Q: What does r2SCAN with HSE06 band edges give for a strontium-on-dysprosium antisite defect in strontium dysprosium niobium oxide Sr<sub>2</sub>DyNbO<sub>6</sub> (space group P2<sub>1</sub>/c) (remark: 4f levels left out)?
A: The transition level ε(0/-) measured from the VBM is 1.01 eV and the transition level ε(0/-) measured down from the CBM is 3.86 eV.

Q: What does r2SCAN with HSE06 band edges give for a vacancy on the oxygen sublattice in strontium bismuth vanadium oxide Sr<sub>2</sub>BiV<sub>3</sub>O<sub>11</sub> (space group P-1) (site 2i at 0.47 0.66 0.41) (remark: further charges may be stable)?
A: The zero-phonon transition energy for hole capture by the q = +1 defect is 2.67 eV, the Franck–Condon shift for hole capture at charge +1 is 1.05 eV, the mean phonon energy ħω for hole capture at q = +1 is 83 meV, the lower bound on the electron–phonon coupling strength (Huang–Rhys S) for hole capture at defect charge +1 is 12.6, the classical NMP hole-capture barrier (initial charge state +1) is 0.63 eV and the free-to-bound emission peak (radiative hole capture, initial q = +1) is 1.62 eV.

Task: estimate the r2SCAN result for Ba<sub>2</sub>MgSi<sub>2</sub>O<sub>7</sub> (space group C2/c).
Answer: ΔH<sub>f</sub> -3.22 eV per atom

Q: What does r2SCAN with HSE06 band edges give for interstitial Si in K2Ca6Si4O15 (space group P2/c) (in the growth that favours it most)?
A: The E<sub>form</sub> at the VBM (q = +4) is -7.72 eV, the E<sub>form</sub> at the VBM (q = +3) is -5.29 eV, the E<sub>form</sub> at the VBM (q = +2) is -3.13 eV, the E<sub>form</sub> at the VBM (q = +1) is 1.89 eV, the E<sub>form</sub> at the VBM (q = 0) is 5.58 eV and the E<sub>form</sub> at the VBM (q = -1) is 10.44 eV.

Task: estimate the HSE06 result for a (10-2)-oriented surface of calcium tantalum oxide Ca<sub>4</sub>Ta<sub>2</sub>O<sub>9</sub> (space group P2<sub>1</sub>/c) (terminated by 2 O over O, from the bulk band edges).
Answer: valence band maximum below the vacuum level 7.35 eV

Q: What does r2SCAN give for a (001)-oriented surface of stannite-type Ag<sub>2</sub>FeSnS<sub>4</sub> (terminated by half a plane of Ag over 2 S, pattern: 1 of 2 that end so)?
A: The E<sub>surf</sub> is 0.38 J/m2.

Q: What does HSE06 give for a (001)-oriented surface of Ag<sub>3</sub>SbSe<sub>2</sub>S<sub>2</sub> (space group C2) (terminated by half a plane of Ag over Se, from the bulk band edges)?
A: The electron affinity χ is 4.76 eV.

Task: estimate the r2SCAN with HSE06 band edges result for Ga on Al's site in Ga3AlN4 (space group Pm) (in the growth that favours it most).
Answer: ΔH<sub>f</sub> (E<sub>F</sub> = E<sub>VBM</sub> + E<sub>g</sub>/2) 0.06 eV